Relaxed structures from a DFT study of La on Hf's site next to Si on Hf's site in HfSiO4 (I41/amd)

They can include metastable forms, forms that only their symmetry keeps from distorting, and reference structures, such as a clean host or a free molecule. Many lattices were held, and may come from another functional. Learned potentials proposed many of the starting structures, and made any amorphous part.

A supercell with the defect (14 Hf, 1 La, 64 O and 17 Si atoms, charge -2, net moment 1 μB), relaxed in r2SCAN:
96
Lattice="-6.5812 -6.5812 -5.9708 -6.5812 6.5812 5.9708 -6.5812 6.5812 -5.9708" pbc="T T T"
O -13.142 0.341 -10.741
Si -13.164 1.557 -9.683
O -14.377 1.629 -8.606
O -11.946 1.613 -8.612
Hf -9.864 1.64 -8.202
O -9.807 -2.867 -7.822
O -9.767 -0.437 -7.785
O -16.441 3.682 -7.76
O -9.883 3.712 -7.77
O -13.174 3.69 -7.087
Si -9.981 -1.663 -6.738
Hf -13.156 1.607 -6.698
Si -16.469 4.933 -6.734
Si -9.885 4.946 -6.723
O -11.075 1.61 -6.306
O -8.656 1.68 -6.324
O -11.337 -1.655 -5.959
O -11.106 4.976 -5.666
O -8.668 4.971 -5.654
O -17.672 4.881 -5.624
O -15.255 4.876 -5.636
O -8.938 -1.781 -5.487
La -6.568 -1.627 -5.275
Si -9.858 1.649 -5.214
Hf -13.181 4.93 -5.234
Hf -6.579 4.942 -5.242
O -6.625 -3.889 -4.839
O -13.178 0.442 -4.826
O -6.595 0.617 -4.848
O -13.151 2.857 -4.79
O -6.568 2.962 -4.766
O -13.151 7.008 -4.801
O -9.889 2.929 -4.216
O -16.463 7.003 -4.159
O -9.798 0.502 -4.108
O -9.879 7.041 -4.137
Si -9.481 -2.033 -3.819
Hf -16.452 4.924 -3.756
Si -13.16 1.633 -3.73
Si -6.578 1.743 -3.71
Hf -9.857 4.934 -3.745
Si -13.152 8.234 -3.739
O -14.377 4.94 -3.392
O -11.93 4.945 -3.369
O -7.789 4.95 -3.344
O -5.339 4.945 -3.262
O -7.908 -1.803 -3.19
O -5.348 -1.641 -3.161
O -14.392 1.588 -2.678
O -11.95 1.617 -2.659
O -14.376 8.276 -2.677
O -11.924 8.278 -2.679
O -7.783 1.673 -2.636
O -5.361 1.664 -2.637
Hf -9.867 1.568 -2.281
Si -13.162 4.942 -2.326
Si -6.619 -1.682 -2.183
Hf -3.286 1.642 -2.243
Si -6.597 4.936 -2.234
Hf -9.867 8.22 -2.197
O -9.82 3.709 -1.863
O -3.306 -0.411 -1.81
O -9.83 6.138 -1.821
O -9.871 -0.313 -1.608
O -13.192 3.655 -1.359
O -13.176 6.237 -1.365
O -6.667 -0.435 -1.152
O -6.677 3.688 -1.216
O -6.683 6.18 -1.209
O -13.181 10.311 -1.157
Hf -13.143 1.627 -0.762
Si -9.748 4.899 -0.765
Hf -13.173 8.263 -0.764
Hf -6.609 1.671 -0.738
O -2.069 1.622 -0.344
O -11.108 1.703 -0.308
O -8.647 1.696 -0.293
O -4.499 1.703 -0.303
O -11.092 8.211 -0.333
O -8.663 8.204 -0.308
O -10.906 4.893 0.345
O -8.565 4.919 0.334
Si -3.265 1.647 0.741
Si -9.882 1.652 0.745
Hf -6.551 4.932 0.802
Si -9.884 8.208 0.754
O -6.59 2.843 1.139
O -9.901 7 1.83
O -9.885 9.419 1.827
O -9.886 2.842 1.857
O -3.165 2.863 1.857
Hf -9.876 4.921 2.249
O -5.465 4.903 2.597
O -7.887 4.948 2.727
Si -6.596 4.937 3.713
O -6.572 6.148 4.809

A supercell with the defect (14 Hf, 1 La, 64 O and 17 Si atoms, charge -2, net moment 1 μB), relaxed in HSE06:
96
Lattice="-6.5812 -6.5812 -5.9708 -6.5812 6.5812 5.9708 -6.5812 6.5812 -5.9708" pbc="T T T"
O -13.144 0.341 -10.743
Si -13.165 1.555 -9.683
O -14.375 1.626 -8.604
O -11.949 1.613 -8.611
Hf -9.865 1.641 -8.202
O -9.809 -2.865 -7.822
O -9.776 -0.439 -7.785
O -16.436 3.686 -7.764
O -9.886 3.715 -7.772
O -13.175 3.692 -7.084
Si -9.985 -1.664 -6.736
Hf -13.156 1.605 -6.698
Si -16.467 4.935 -6.734
Si -9.887 4.947 -6.723
O -11.073 1.616 -6.308
O -8.658 1.682 -6.327
O -11.338 -1.661 -5.954
O -11.105 4.976 -5.664
O -8.671 4.972 -5.653
O -17.67 4.881 -5.623
O -15.257 4.878 -5.632
O -8.938 -1.778 -5.486
La -6.565 -1.63 -5.275
Si -9.858 1.659 -5.215
Hf -13.181 4.93 -5.234
Hf -6.58 4.941 -5.241
O -6.594 0.617 -4.851
O -6.623 -3.893 -4.841
O -13.176 0.444 -4.827
O -13.151 2.854 -4.791
O -6.568 2.959 -4.767
O -13.152 7.009 -4.803
O -9.888 2.936 -4.217
O -16.463 7.006 -4.155
O -9.8 0.517 -4.106
O -9.88 7.045 -4.135
Si -9.472 -2.04 -3.821
Hf -16.453 4.925 -3.756
Si -13.16 1.633 -3.729
Si -6.577 1.741 -3.711
Hf -9.857 4.935 -3.744
Si -13.151 8.231 -3.738
O -14.376 4.939 -3.393
O -11.934 4.946 -3.371
O -5.342 4.943 -3.266
O -7.788 4.95 -3.344
O -7.901 -1.806 -3.197
O -5.352 -1.642 -3.165
O -14.389 1.59 -2.676
O -11.952 1.618 -2.657
O -14.373 8.271 -2.674
O -11.927 8.275 -2.676
O -7.78 1.671 -2.636
O -5.362 1.662 -2.637
Hf -9.866 1.564 -2.282
Si -13.162 4.942 -2.325
Si -6.616 -1.684 -2.182
Hf -3.286 1.642 -2.243
Si -6.597 4.935 -2.235
Hf -9.866 8.221 -2.195
O -9.822 3.714 -1.864
O -3.308 -0.413 -1.813
O -9.832 6.138 -1.821
O -9.871 -0.311 -1.607
O -13.189 3.659 -1.354
O -13.176 6.232 -1.359
O -6.666 -0.44 -1.15
O -6.674 3.687 -1.218
O -6.677 6.178 -1.209
O -13.184 10.312 -1.155
Hf -13.141 1.626 -0.762
Si -9.747 4.901 -0.764
Hf -13.173 8.262 -0.765
Hf -6.611 1.672 -0.738
O -2.071 1.622 -0.346
O -11.107 1.701 -0.307
O -8.649 1.695 -0.294
O -4.496 1.701 -0.304
O -11.088 8.214 -0.335
O -8.665 8.206 -0.311
O -10.903 4.897 0.348
O -8.564 4.92 0.334
Si -3.265 1.646 0.74
Si -9.882 1.651 0.746
Hf -6.549 4.931 0.805
Si -9.884 8.21 0.754
O -6.591 2.839 1.139
O -9.899 7.004 1.831
O -9.885 9.418 1.83
O -9.886 2.84 1.859
O -3.161 2.861 1.856
Hf -9.876 4.921 2.248
O -5.478 4.9 2.598
O -7.891 4.948 2.728
Si -6.604 4.935 3.715
O -6.575 6.145 4.811

A supercell with the defect (14 Hf, 1 La, 64 O and 17 Si atoms, charge -2, net moment 1 μB), relaxed in PBEsol:
96
Lattice="-6.5812 -6.5812 -5.9708 -6.5812 6.5812 5.9708 -6.5812 6.5812 -5.9708" pbc="T T T"
O -13.142 0.341 -10.757
Si -13.161 1.558 -9.684
O -14.378 1.636 -8.601
O -11.942 1.606 -8.601
Hf -9.862 1.637 -8.202
O -9.8 -2.868 -7.829
O -9.763 -0.436 -7.8
O -16.446 3.699 -7.786
O -9.88 3.707 -7.783
O -13.167 3.69 -7.08
Si -9.98 -1.661 -6.735
Hf -13.155 1.61 -6.699
Si -16.464 4.94 -6.728
Si -9.88 4.943 -6.726
O -11.074 1.6 -6.311
O -8.651 1.67 -6.328
O -11.355 -1.646 -5.973
O -11.1 4.97 -5.654
O -17.669 4.88 -5.612
O -15.246 4.875 -5.628
O -8.659 4.965 -5.649
O -8.948 -1.773 -5.47
La -6.598 -1.632 -5.268
Si -9.855 1.631 -5.208
Hf -13.175 4.929 -5.234
Hf -6.576 4.94 -5.246
O -6.578 0.607 -4.857
O -6.608 -3.883 -4.849
O -13.179 0.437 -4.835
O -13.147 2.857 -4.8
O -6.569 2.958 -4.781
O -13.15 7.004 -4.81
O -9.884 2.915 -4.198
O -16.462 7.002 -4.152
O -9.796 0.476 -4.091
O -9.877 7.04 -4.131
Si -9.54 -1.989 -3.768
Si -13.157 1.631 -3.73
Si -6.574 1.739 -3.713
Hf -16.45 4.926 -3.749
Hf -9.856 4.934 -3.75
Si -13.152 8.232 -3.738
O -14.377 4.938 -3.398
O -11.926 4.944 -3.376
O -7.793 4.948 -3.358
O -5.34 4.944 -3.271
O -7.915 -1.783 -3.19
O -5.346 -1.639 -3.176
O -14.39 1.585 -2.667
O -11.943 1.616 -2.653
O -14.379 8.275 -2.668
O -11.923 8.274 -2.668
O -7.782 1.668 -2.631
O -5.355 1.667 -2.628
Hf -9.864 1.583 -2.275
Si -13.16 4.94 -2.32
Si -6.619 -1.677 -2.185
Hf -3.283 1.644 -2.241
Si -6.603 4.936 -2.235
Hf -9.865 8.224 -2.205
O -9.828 3.714 -1.872
O -3.301 -0.411 -1.823
O -9.837 6.146 -1.833
O -9.872 -0.307 -1.621
O -13.176 6.238 -1.351
O -13.191 3.649 -1.346
O -6.694 3.686 -1.205
O -6.706 6.182 -1.201
O -13.168 10.308 -1.156
O -6.655 -0.431 -1.139
Hf -13.141 1.626 -0.762
Si -9.767 4.907 -0.764
Hf -13.169 8.259 -0.764
Hf -6.604 1.668 -0.739
O -2.065 1.628 -0.35
O -11.106 1.706 -0.323
O -8.644 1.698 -0.307
O -4.499 1.706 -0.315
O -11.09 8.223 -0.346
O -8.659 8.218 -0.322
O -8.583 4.921 0.348
O -10.932 4.901 0.353
Si -9.88 1.653 0.743
Si -3.265 1.659 0.745
Hf -6.566 4.93 0.788
Si -9.882 8.214 0.752
O -6.592 2.844 1.13
O -9.896 7.002 1.836
O -9.883 9.425 1.839
O -9.887 2.845 1.864
O -3.183 2.87 1.875
Hf -9.879 4.923 2.245
O -5.434 4.894 2.576
O -7.871 4.947 2.708
Si -6.576 4.933 3.702
O -6.556 6.147 4.809

A supercell with the defect (14 Hf, 1 La, 64 O and 17 Si atoms, charge -2, net moment 1 μB), relaxed in RPBE:
96
Lattice="-6.5812 -6.5812 -5.9708 -6.5812 6.5812 5.9708 -6.5812 6.5812 -5.9708" pbc="T T T"
O -13.139 0.342 -10.748
Si -13.162 1.56 -9.684
O -14.383 1.636 -8.611
O -11.94 1.608 -8.61
Hf -9.864 1.637 -8.201
O -9.79 -2.87 -7.818
O -9.753 -0.432 -7.792
O -16.46 3.684 -7.764
O -9.882 3.702 -7.772
O -13.171 3.688 -7.096
Si -9.975 -1.658 -6.739
Hf -13.156 1.61 -6.699
Si -16.47 4.934 -6.733
Si -9.882 4.942 -6.725
O -11.078 1.591 -6.3
O -8.648 1.666 -6.316
O -11.34 -1.647 -5.964
O -11.105 4.969 -5.663
O -8.657 4.964 -5.658
O -17.674 4.88 -5.618
O -15.246 4.875 -5.642
O -8.934 -1.754 -5.483
La -6.59 -1.631 -5.271
Si -9.856 1.617 -5.206
Hf -13.178 4.93 -5.238
Hf -6.576 4.94 -5.247
O -6.612 -3.874 -4.836
O -13.177 0.434 -4.824
O -6.583 0.598 -4.845
O -13.147 2.861 -4.792
O -6.567 2.958 -4.771
O -13.149 7.001 -4.801
O -9.886 2.904 -4.205
O -16.465 6.998 -4.163
O -9.799 0.447 -4.104
O -9.879 7.042 -4.14
Si -9.539 -1.962 -3.803
Hf -16.449 4.925 -3.753
Si -13.159 1.633 -3.731
Si -6.575 1.736 -3.712
Hf -9.856 4.931 -3.749
Si -13.153 8.231 -3.738
O -14.379 4.939 -3.393
O -11.922 4.941 -3.365
O -7.794 4.948 -3.349
O -5.333 4.945 -3.256
O -7.93 -1.769 -3.188
O -5.348 -1.639 -3.172
O -14.395 1.584 -2.677
O -11.94 1.617 -2.664
O -14.384 8.277 -2.678
O -11.922 8.274 -2.678
O -7.788 1.664 -2.642
O -5.354 1.664 -2.636
Hf -9.866 1.575 -2.277
Si -13.161 4.94 -2.321
Si -6.627 -1.675 -2.192
Hf -3.284 1.644 -2.24
Si -6.601 4.936 -2.233
Hf -9.868 8.23 -2.205
O -9.825 3.707 -1.865
O -3.302 -0.409 -1.812
O -9.837 6.147 -1.825
O -9.885 -0.314 -1.621
O -13.197 3.648 -1.353
O -13.178 6.238 -1.358
O -6.66 -0.427 -1.152
O -6.69 3.683 -1.214
O -6.702 6.184 -1.207
O -13.165 10.305 -1.165
Hf -13.143 1.628 -0.76
Si -9.763 4.905 -0.766
Hf -13.169 8.258 -0.762
Hf -6.603 1.667 -0.738
O -2.064 1.628 -0.338
O -11.11 1.712 -0.315
O -8.642 1.694 -0.298
O -4.504 1.71 -0.306
O -11.096 8.21 -0.333
O -8.655 8.215 -0.309
O -10.933 4.896 0.341
O -8.578 4.92 0.34
Si -9.882 1.653 0.743
Si -3.269 1.667 0.748
Hf -6.559 4.931 0.796
Si -9.883 8.21 0.752
O -6.591 2.848 1.141
O -9.899 6.995 1.828
O -9.886 9.426 1.829
O -9.888 2.848 1.856
O -3.192 2.892 1.858
Hf -9.878 4.922 2.244
O -5.414 4.902 2.587
O -7.866 4.946 2.718
Si -6.565 4.934 3.702
O -6.552 6.15 4.801
